Simulation summary

- Ag (Fm-3m): PET-MAD-S 1.6 (machine-learned potential) G_H 30.06 GPa, modulus of elasticity (Hill average) 80.57 GPa, single-crystal elastic constant C11 107.1 GPa, single-crystal elastic constant C12 72.35 GPa, single-crystal elastic constant C44 43.40 GPa [measured: shear modulus 28.6 GPa, Young's modulus 76 GPa (fcc, annealed), C11 120 GPa (fcc, single crystal, 298 K), C12 89.4 GPa (single crystal), C44 46.1 GPa (A1, single crystal, 298 K, adiabatic)]
- ordered GeS0.25Te0.75 (Cm): PET-MAD-S 1.6 (machine-learned potential) G_H 21.10 GPa, modulus of elasticity (Hill average) 51.53 GPa, Poisson's ratio (Voigt–Reuss–Hill average) 0.221
- Sn3SSe5 (R3): PET-OMat-S+D3(BJ) (machine-learned potential) G_H 18.99 GPa, modulus of elasticity (Hill average) 48.85 GPa, single-crystal elastic constant C11 110.6 GPa, single-crystal elastic constant C12 37.47 GPa, single-crystal elastic constant C13 19.10 GPa, single-crystal elastic constant C33 34.25 GPa
- SnWO4 (I41md): PET-OMat-S (machine-learned potential) (remark: doubtful: the cell is unstable against strain in DFT) G_H 74.83 GPa, modulus of elasticity (Hill average) 199.3 GPa, Poisson's ratio (Voigt–Reuss–Hill average) 0.332, speed of sound (longitudinal, polycrystalline) 6.042 km s⁻¹, speed of sound (shear waves, polycrystal) 3.033 km s⁻¹, elastic Debye temperature θ_D 436.7 K